Calculated properties

When the neutral platinum vacancy (4-fold site) in Ga4Pt3RhCa2 [P-4m2, tetragonal] (supercell of 30 atoms) is calculated with r²SCAN+D3(BJ), the density of states within about 0.4 eV of the Fermi energy is 0.398 states/eV per atom.
When the neutral antimony vacancy (site 3 of 3) in Pd3CaSr2Sb4 [P-4m2, tetragonal] (supercell of 30 atoms) is calculated with AM05, the density of states within about 0.4 eV of the Fermi energy is 0.442 states/eV per atom.